DFT results

ScPdIn in P-62m by DFT-r2SCAN => shear elastic modulus 35 GPa, elastic modulus (E) 95 GPa